Computed values

Sc2Ta2GaAs [F222], (110) surface, 11.4 Å film; r2SCAN; density of states N(E) averaged over approximately EF ± 0.2 eV: 0.508 states/eV per atom
CuAsS, (001) film, about 11 Å thick, with Bi for the outermost As; PBE; density of states N(E) averaged over approximately EF ± 0.2 eV: 0.382 states/eV per atom
Pd2Ga(001) surface [Pnma], 15.6 Å thick layer; PBEsol; density of states N(E) averaged over approximately EF ± 0.2 eV: 0.396 states/eV per atom
fcc Mg(311) surface, 5.4 Å thick layer; PBEsol+D3(BJ) (remark: doubtful); density of states N(E) averaged over approximately EF ± 0.2 eV: 0.719 states/eV per atom
NbWS2Se2 [Cm], freestanding sheet, 2-layer slab; PBE+D3(BJ); density of states N(E) averaged over approximately EF ± 0.2 eV: 0.534 states/eV per atom
B2 HfRu [Pm-3m], (110) surface, 9.1 Å film; PBE; density of states N(E) averaged over approximately EF ± 0.2 eV: 0.595 states/eV per atom
PtCdPb, (110) film, about 9 Å thick, with Ag for the outermost Cd; revPBE (remark: doubtful); density of states N(E) averaged over approximately EF ± 0.2 eV: 0.490 states/eV per atom
Be2MnCo(110) surface [Fm-3m], 3.7 Å thick layer; PBEsol; density of states N(E) averaged over approximately EF ± 0.2 eV: 0.627 states/eV per atom; electron spin polarization in an energy window around EF: -33.70 %; maximum site-projected spin moment: 3.076 μB
L10 NiFe(101) surface [P4/mmm], 6.2 Å thick layer; r2SCAN+rVV10; density of states N(E) averaged over approximately EF ± 0.2 eV: 0.805 states/eV per atom; electron spin polarization in an energy window around EF: -63.80 %; maximum site-projected spin moment: 3.091 μB
Ag [Fm-3m], (111) surface, 12.0 Å film; LDA; density of states N(E) averaged over approximately EF ± 0.2 eV: 0.291 states/eV per atom
MgCuZnO3 [P3m1]; PBEsol; density of states N(E) averaged over approximately EF ± 0.2 eV: 0.528 states/eV per atom; electron spin polarization in an energy window around EF: -35.27 %; maximum site-projected spin moment: 0.247 μB
Ag2CuAl [Cm]; PBEsol; density of states N(E) averaged over approximately EF ± 0.2 eV: 0.266 states/eV per atom; average band velocity magnitude at EF: 10.38 10⁵ m/s
Mo(110) surface, 8.9 Å thick layer; r2SCAN+rVV10; density of states N(E) averaged over approximately EF ± 0.2 eV: 0.868 states/eV per atom
AuAlSn2(11-20) surface [P-3m1], 4.5 Å thick layer; PBEsol; density of states N(E) averaged over approximately EF ± 0.2 eV: 0.363 states/eV per atom
ordered Hf0.5Ti0.5N(110) surface [P4/mmm], 6.5 Å thick layer; LDA; density of states N(E) averaged over approximately EF ± 0.2 eV: 0.443 states/eV per atom
güggenite (MgCu2O3), (010) facet, 9.5 Å thick layer; revPBE+D3(BJ); density of states N(E) averaged over approximately EF ± 0.2 eV: 0.390 states/eV per atom; electron spin polarization in an energy window around EF: -11.91 %; maximum site-projected spin moment: 0.388 μB